DFT results

Within AM05, a Mo_V center in fcc vanadium dihydride (1-in-16 replacement) (remark: doubtful: it includes the strain energy of another functional's geometry) is found to have a substitution energy of 0.86 eV.